Within PBEsol ΔSCF on r2SCAN+rVV10 geometries, a surface N atom (bonded to 2 H and Si, and to Si of the adsorbate; level with the adsorbate-free surface's top heavy atom) beside intact adsorbed SiCl4 on Si(100)(2×1) with 0.5 ML NH₂ and 0.5 ML H paired on each dimer, with NH₂ confined to one side of the row (coverage 0.85 per nm²) (remark: its lab check passed, but had no case like this) is found to have a core-level N 1s binding energy (from the vacuum level of the adsorbate-free surface, calibrated to one measured line) of 403.74 eV.
Within r2SCAN+rVV10, antipolar orthorhombic (Pbca) HfO2 (clamped to the polar phase's (101) plane at +3% biaxial strain, in its own lowest orientation) is found to have an effective coordination number of Hf of 6.8, a mean bond length of Hf of 2.146 Å, an effective coordination number of O of 3.4 and a mean bond length of O of 2.145 Å.
the gas-phase dissociative electron attachment e⁻ + Zr(NMe2)3(SMe) → Zr(NMe2)3⁻ + SMe was studied in ωB97M-V//ωB97X-D3(BJ) (remark: not checked against measurements), where its thermochemical threshold energy at 0 K equals 3.77 eV.
Arsenic-site chlorine in GaAs (net spin 1 μB at charge +1 and 0 μB at charge 0) was studied in HSE06 (remark: one charge is never the lowest (negative U)), where its transition level above valence band (+1/0) equals 0.90 eV and its transition level below conduction band (+1/0) equals 0.45 eV.